Calculated properties

Crystal, Symmetry, Case, Method, Remark, Result
InCu2Rh, I-4m2, -, PBEsol, -, (ρλ)_avg over directions 10.29 10⁻¹⁶ Ω m²; ρλ figure of merit for basal-plane transport 13.99 10⁻¹⁶ Ω m²; ρ_0 × λ (∥ c) 6.733 10⁻¹⁶ Ω m²; Poisson's ratio (Voigt–Reuss–Hill average) 0.367; longitudinal sound velocity v_l (polycrystalline) 4.729 km s⁻¹; v_t (polycrystal) 2.169 km s⁻¹
SrCa2Cu, P4mm, -, PBEsol, -, (ρλ)_avg over directions 19.00 10⁻¹⁶ Ω m²; ρλ figure of merit for basal-plane transport 19.46 10⁻¹⁶ Ω m²; ρ_0 × λ (∥ c) 18.14 10⁻¹⁶ Ω m²; Poisson's ratio (Voigt–Reuss–Hill average) 0.268; longitudinal sound velocity v_l (polycrystalline) 3.671 km s⁻¹; v_t (polycrystal) 2.066 km s⁻¹
LaPd2Ga, R-3m, -, PBEsol, -, (ρλ)_avg over directions 12.11 10⁻¹⁶ Ω m²; ρλ figure of merit for basal-plane transport 9.818 10⁻¹⁶ Ω m²; ρ_0 × λ (∥ c) 22.65 10⁻¹⁶ Ω m²; Poisson's ratio (Voigt–Reuss–Hill average) 0.350; longitudinal sound velocity v_l (polycrystalline) 3.960 km s⁻¹; v_t (polycrystal) 1.905 km s⁻¹
MoCu2, Fd-3m, on the lattice of MoNi2, r2SCAN, doubtful: two programs disagree under PBEsol, (ρλ)_avg over directions 8.781 10⁻¹⁶ Ω m²